First-principles data

Task: estimate the mBEEF result for Ti<sub>2</sub>Ag [I4/mmm, #139] (-2.25% strain along the [001] axis, no transverse cell relaxation).
Answer: electronic density of states near the Fermi level (within about 0.2 eV) 0.461 states/eV per atom and average Fermi velocity 4.230 10⁵ m/s

Q: What does HSE06 give for Ni<sub>6</sub>Cu<sub>2</sub>Zn [Fmmm, #69] (remark: doubtful: the cell isn't fully relaxed)?
A: The electronic density of states near the Fermi level (within about 0.2 eV) is 0.343 states/eV per atom, the spin polarization ratio near the Fermi energy is -25.41 % and the max. atomic spin moment m<sub>s</sub> is 0.825 Bohr magnetons.

Task: estimate the r2SCAN+rVV10 result for Pt<sub>3</sub>TeS<sub>3</sub>Se<sub>2</sub> [P3m1, #156] ((0001) biaxial strain, ε = -1%).
Answer: electronic density of states near the Fermi level (within about 0.2 eV) 0.124 states/eV per atom

Q: What does SCAN give for Pd3Si4 [R-3m]?
A: The electronic density of states near the Fermi level (within about 0.2 eV) is 0.308 states/eV per atom.

Task: estimate the BLYP result for La<sub>4</sub>PdAg<sub>3</sub> [Pmm2, #25] ((001) biaxial strain, ε = +0.75%).
Answer: electronic density of states near the Fermi level (within about 0.2 eV) 1.036 states/eV per atom

Q: What does MS-PBEl give for Ni<sub>2</sub>Se [Cmcm, #63] (under uniaxial strain of +2% in the [001] direction)?
A: The electronic density of states near the Fermi level (within about 0.2 eV) is 1.021 states/eV per atom.

Q: What does PBEsol give for SrPtGa2Si [I4mm] (at 5 GPa)?
A: The electronic density of states near the Fermi level (within about 0.2 eV) is 0.382 states/eV per atom.

Q: What does r2SCAN give for inverse perovskite Yb<sub>3</sub>AlC (remark: doubtful: two programs disagree under PBEsol)?
A: The electronic density of states near the Fermi level (within about 0.2 eV) is 1.461 states/eV per atom.

Q: What does PBEsol give for SrAu<sub>2</sub>Zn<sub>2</sub> [P4/nmm, #129] (lattice parameters set to SrAu<sub>2</sub>Al<sub>2</sub> values)?
A: The electronic density of states near the Fermi level (within about 0.2 eV) is 0.452 states/eV per atom.

Task: estimate the r2SCAN result for Co4Ni4N [I4/mmm] (+3.6% uniaxial strain along [001]).
Answer: electronic density of states near the Fermi level (within about 0.2 eV) 0.861 states/eV per atom, spin polarization ratio near the Fermi energy -72.38 % and max. atomic spin moment m<sub>s</sub> 1.740 Bohr magnetons

Q: What does r2SCAN give for Sr<sub>2</sub>Pt<sub>3</sub>CdSb<sub>4</sub> [P-4m2, #115]?
A: The electronic density of states near the Fermi level (within about 0.2 eV) is 0.258 states/eV per atom.

Q: What does PBEsol give for Ti2V2C3 [R3m] (-2% biaxial strain in the (0001) plane)?
A: The electronic density of states near the Fermi level (within about 0.2 eV) is 0.456 states/eV per atom, the total energy per atom referenced to zero strain is 12.38 meV/atom and the average in-plane normal stress (+ tensile, − compressive) is -9.805 GPa.